crystal  case  functional  remark  result
single Ti adatom on Ti(0001) with 3% in-plane biaxial tension  -  PBEsol  not checked against measurements  hopping diffusion barrier E_hop along the lowest-barrier direction 0.069 eV
WCl5 adsorbed on bare monoclinic HfO2(001)  coverage 0.95 per nm², intact  HSE06-D3//r2SCAN+rVV10  not checked against measurements; the surface is metastable, as it has a lower form; at best metastable, as a reacted form is lower in r2SCAN+rVV10  adsorption energy E_ads (negative = exothermic) -4.09 eV